Simulation summary

Q: What does GGA-PBEsol give for orthorhombic Cs2MnS2 (No. 72)?
A: The maximum local spin moment is 4.014 μ_B.